First-principles data

The band of the bend of OH bonded to two Hf (the 2nd highest in wavenumber of 5 such; 4 modes per cell) at the reacting site before the step O-H* + HfCl4 → O-HfCl3* + HCl on hydroxylated m-HfO2(001) with 7.6 bridging OH/nm² (1.1 nm² surface cell) was studied in r2SCAN+rVV10 (remark: such values missed their lab check in r2SCAN+rVV10), where its harmonic wavenumber (intensity-weighted mean) equals 723 cm-1 and its harmonic wavenumber with D in place of H equals 548 cm-1.
Within HSE06 at r2SCAN's lattice, the Ca-H pair (Ca_Al–H_i) in wurtzite AlN (charge +1, C1 symmetry, local vibrational mode: the 3rd highest of 3, a bend or wag of H across its bond to N) is found to have a harmonic wavenumber of 1022 cm-1.
Within r2SCAN+rVV10, the band of the bend of CH bonded to two C and Ru (the 3rd highest in wavenumber of 7 such; one mode per cell) at the reacting site after the step RuCp2 → C10H9Ru* + H* (RuCp2 dissociates at a C-H bond of a ring) on Ir(111), with a quarter layer of O in fcc hollows (2×2) (1.0 nm² surface cell) (remark: such values missed their lab check in r2SCAN+rVV10; the product may have lower forms) is found to have a harmonic wavenumber of 1265 cm-1 and a harmonic wavenumber with D in place of H of 993 cm-1.
Within rev-vdW-DF2, the band of the symmetric Mo-S stretch of SH bonded to three Mo (one mode per cell) at the reacting site after the step H2S → SH* + H* (H2S dissociates at a bond to H) on O/Mo(110) (2×1), 0.5 ML in threefold hollow sites (1.1 nm² surface cell) (remark: such values missed their lab check in r2SCAN+rVV10; the product may have lower forms) is found to have a harmonic wavenumber of 300 cm-1.